DFT results

Compound, Space group, System, Functional, Remark, Surface energy [J m⁻²]
Ta₅Rh, #123, "(110) slab, 9.2-Å-thick slab", r²SCAN+D3(BJ)-ATM, -, 2.89
TaIr5, Cmmm, "(100) surface, 3.9 Å film", MACE-MPA-0 (machine-learned potential), -, 2.71
Pt2AuGa2, P4/mbm, "(100) surface, 3.7 Å film", DFT-LDA, doubtful: it includes the strain energy of another functional's geometry, 1.88
MgY₂Se₃, #139, "(110) slab, 11.2-Å-thick slab", DFT-LDA, doubtful: it includes the strain energy of another functional's geometry, 0.70
Hf2N2Se, Immm, "(010) surface, 12.3 Å film", TM, doubtful: it includes the strain energy of another functional's geometry, 1.13
SrMgPd₄Sn₂, #166, "(112̄0) slab, 11.3-Å-thick slab", DFT (PBEsol), -, 1.03
MoFe₂Pt₃, #123, "(110) slab, 7.6-Å-thick slab", SevenNet-l3i5 (machine-learned potential), -, 2.25
BaPdO3, C2/m, "(010) surface, 11.3 Å film", r²SCAN+D3(BJ), -, 0.98
Sc₃Ta₂NbC₆, #12, "(010) slab, 4.8-Å-thick slab", r2SCAN meta-GGA, -, 3.57
CaMgAuAl, #12, "(001) slab, 7.6-Å-thick slab", DFT (PBEsol), -, 0.98
La₂PdAl₆, #164, "(101̄0) slab, 5.2-Å-thick slab", r²SCAN+SOC, doubtful: it includes the strain energy of another functional's geometry, 0.95
Ti3Te, Pm-3m, "(111) surface, 11.8 Å film", r²SCAN+SOC, -, 1.27